Compound  Symmetry  Functional  Result
orthorhombic AuAgY2Ba2Te6  Amm2  r2SCAN  mean distance from Au to its 4 nearest neighbours 2.793 Å
Ba3AgAu3In2  Cm  r2SCAN  mean distance from Au to its 4 nearest neighbours 3.013 Å; mean distance from Ag to its 4 nearest neighbours 2.955 Å
orthorhombic ZrAuAgK2S4  C222  PBEsol  mean distance from Au to its 4 nearest neighbours 2.527 Å